Calculated properties

When SbN₂SeS (C2/m) is calculated with SCAN+rVV10, the D(E) averaged from about 0.4 eV below to about 0.4 eV above EF is 0.324 states/eV per atom.

When MoZrHfN₃ (P6₃mc) is calculated with HISS, the D(E) averaged from about 0.4 eV below to about 0.4 eV above EF is 0.396 states/eV per atom.

When WTa₅ (C2/m) is calculated with revTPSS, the D(E) averaged from about 0.4 eV below to about 0.4 eV above EF is 1.133 states/eV per atom.

We ran PBEsol on Au₉Pt₂Ni (C2/m) (under biaxial strain of -1.5% in the (001) plane) and found that its D(E) averaged from about 0.4 eV below to about 0.4 eV above EF is 0.519 states/eV per atom, its strain-induced change in total energy is 5.455 meV atom⁻¹ and its average in-plane stress (tensile positive) is -3.940 GPa.

When ZnPt₄Co (P4/mmm) is calculated with PBEsol+SOC, the D(E) averaged from about 0.4 eV below to about 0.4 eV above EF is 0.839 states/eV per atom, the largest on-site spin moment is 1.945 μ_B and the max. abs. orbital moment on a single atom is 0.061 μ_B.

When RhIrMo₂ (P4/mmm) is calculated with revTPSS, the D(E) averaged from about 0.4 eV below to about 0.4 eV above EF is 0.619 states/eV per atom.

When AgAu2Cu2 (C2/m) is calculated with rev-vdW-DF2, the D(E) averaged from about 0.4 eV below to about 0.4 eV above EF is 0.288 states/eV per atom.

We ran OFR2 on AuAgPt₈ (P2/m) and found that its D(E) averaged from about 0.4 eV below to about 0.4 eV above EF is 1.214 states/eV per atom and its energy relative to the composition-weighted average of Pt₄Ag and Pt₄Au in their R3̄m forms is -6.717 meV atom⁻¹.

We ran PBEsol on Pd₂Hf₃ (I4/mmm) and found that its D(E) averaged from about 0.4 eV below to about 0.4 eV above EF is 0.859 states/eV per atom and its highest phonon frequency at q = 0 for the cell used in the calculation is 163.8 cm-1.

We ran r2SCAN on In₆P₃NSb₂ (P3m1) and found that its D(E) averaged from about 0.4 eV below to about 0.4 eV above EF is 0.092 states/eV per atom.

We ran BLYP on Sn₂Co (I4/mcm) and found that its D(E) averaged from about 0.4 eV below to about 0.4 eV above EF is 0.569 states/eV per atom.

We ran rev-vdW-DF2 on Ir₃HfSc₂ (P2/m) and found that its D(E) averaged from about 0.4 eV below to about 0.4 eV above EF is 0.431 states/eV per atom.